r2SCAN+U+rVV10 gives LiBiMnCl6 [#163] a ΔE to next VB (same spin) of 0.00 eV. r²SCAN gives Ba2AgUO6 [#12] a ΔE to next VB (same spin) of 0.38 eV. r²SCAN gives Cu2PdO4 [#2] a ΔE to next VB (same spin) of 0.37 eV. r²SCAN gives RbCuCl3 [#15] a ΔE to next VB (same spin) of 0.00 eV. r2SCAN+rVV10 gives KTlCuBr4 [P21/m] a ΔE to next VB (same spin) of 0.00 eV. r2SCAN+U predicts that Na3MnSiO4(CO3) [#11] has a ΔE to next VB (same spin) of 0.00 eV. r2SCAN+U predicts that Mn2Ti3W(PO4)6 [#146] has a ΔE to next VB (same spin) of 0.23 eV and an energy distance to the opposite-spin VBM of 1.99 eV. r2SCAN+rVV10 gives C6H8N2NiO4S [#63] a ΔE to next VB (same spin) of 0.00 eV. r2SCAN+rVV10 gives Rb2VSe3 [#12] a ΔE to next VB (same spin) of 0.01 eV. r2SCAN+rVV10 gives Tl3Pb2USe6 [C2/m] a ΔE to next VB (same spin) of 0.00 eV. r²SCAN predicts that Rb3PuO4(OH)2·H2O [#14] has a ΔE to next VB (same spin) of 0.00 eV and an energy distance to the opposite-spin VBM of 0.02 eV. r2SCAN+U predicts that LaMnO4 [#141] has a ΔE to next VB (same spin) of 0.16 eV.